DFT results

formula, symmetry, theory, result
LaSi2Ti, No. 26, PET-MAD-S 1.6 (machine-learned potential), lowest optical phonon at the zone centre (negative if imaginary) 73.54 cm⁻¹
N5Ti3VZr, No. 107, MACE-MPA-0 (machine-learned potential), lowest optical phonon at the zone centre (negative if imaginary) 103.1 cm⁻¹
Al2CuRu, No. 123, PET-OMAD-S (machine-learned potential), lowest optical phonon at the zone centre (negative if imaginary) 148.2 cm⁻¹
Mo3NbW2, No. 35, PET-OMat-S (machine-learned potential), lowest optical phonon at the zone centre (negative if imaginary) 66.80 cm⁻¹
ZnSiCS, R3m, PBE+D3(BJ), lowest optical phonon at the zone centre (negative if imaginary) 114.4 cm⁻¹
MoTa2, No. 69, DFT-PBE, lowest optical phonon at the zone centre (negative if imaginary) 98.63 cm⁻¹
ordered CdS0.5Se0.25Te0.25, No. 8, Stillinger-Weber (force field), lowest optical phonon at the zone centre (negative if imaginary) 70.00 cm⁻¹
AlIn2PSb2, No. 8, PET-OMAD-S (machine-learned potential), lowest optical phonon at the zone centre (negative if imaginary) 46.38 cm⁻¹
Ta2S5, Pmmn, DFT-PBEsol, lowest optical phonon at the zone centre (negative if imaginary) 21.47 cm⁻¹
AsIn3PSb, No. 156, DFT-PBEsol, lowest optical phonon at the zone centre (negative if imaginary) 29.29 cm⁻¹
Ru2Ti, No. 141, PET-MAD-S 1.6 (machine-learned potential), lowest optical phonon at the zone centre (negative if imaginary) 58.82 cm⁻¹
AgCuNiSn, No. 216, DFT-PBE, lowest optical phonon at the zone centre (negative if imaginary) 122.3 cm⁻¹
ordered InP0.5As0.25Sb0.25, No. 8, PET-OMat-S (machine-learned potential), lowest optical phonon at the zone centre (negative if imaginary) 37.09 cm⁻¹
HgS2SeZn2, No. 44, Stillinger-Weber (force field), lowest optical phonon at the zone centre (negative if imaginary) 82.01 cm⁻¹
HfN6Zr5, No. 12, DFT-PBEsol, lowest optical phonon at the zone centre (negative if imaginary) 126.5 cm⁻¹
In2N5Sc2Y, No. 71, DFT-PBEsol, lowest optical phonon at the zone centre (negative if imaginary) 104.4 cm⁻¹
ordered LaGa0.5Al0.5O3, No. 148, DFT (LDA), lowest optical phonon at the zone centre (negative if imaginary) 29.42 cm⁻¹; mean electronic relative permittivity 4.726; long-wavelength refractive index (mean over directions) 2.174; birefringence (extraordinary less ordinary index) -0.039
GaInS3, No. 155, PET-MAD-S 1.6 (machine-learned potential), lowest optical phonon at the zone centre (negative if imaginary) 63.99 cm⁻¹
ordered Mg0.2Cd0.2Zn0.6Se, No. 44, PET-OMat-S (machine-learned potential), lowest optical phonon at the zone centre (negative if imaginary) 40.66 cm⁻¹
ordered Hg0.8Zn0.2Se, No. 160, DFT-PBE, lowest optical phonon at the zone centre (negative if imaginary) 18.02 cm⁻¹
CoCu5Pt, No. 8, EAM (force field), lowest optical phonon at the zone centre (negative if imaginary) 73.37 cm⁻¹
CrHfN3Ti, No. 44, MACE-MPA-0 (machine-learned potential), lowest optical phonon at the zone centre (negative if imaginary) 121.8 cm⁻¹
Pd3Pt2, No. 12, MACE-MPA-0 (machine-learned potential), lowest optical phonon at the zone centre (negative if imaginary) 85.19 cm⁻¹
CN2Zr3, No. 139, PET-OMat-S (machine-learned potential), lowest optical phonon at the zone centre (negative if imaginary) 171.4 cm⁻¹
MnNi4, No. 139, PET-OMat-S (machine-learned potential), lowest optical phonon at the zone centre (negative if imaginary) 127.7 cm⁻¹
ordered InSe0.5S0.5, No. 164, PBE+D3(BJ), lowest optical phonon at the zone centre (negative if imaginary) 19.81 cm⁻¹
N2SiZn, No. 160, DFT-PBEsol, lowest optical phonon at the zone centre (negative if imaginary) 164.0 cm⁻¹
ordered ZnSe0.5Te0.5, No. 156, DFT-PBEsol, lowest optical phonon at the zone centre (negative if imaginary) 41.37 cm⁻¹
Co2Sb, No. 129, PET-OMat-S (machine-learned potential), lowest optical phonon at the zone centre (negative if imaginary) 92.08 cm⁻¹
AlAs2Ga2Sb, No. 31, PET-OMAD-S (machine-learned potential), lowest optical phonon at the zone centre (negative if imaginary) 47.59 cm⁻¹
CWZr, No. 156, DFT-PBE, lowest optical phonon at the zone centre (negative if imaginary) 128.6 cm⁻¹
CdPbSSe, No. 160, PET-OMAD-S (machine-learned potential), lowest optical phonon at the zone centre (negative if imaginary) 64.97 cm⁻¹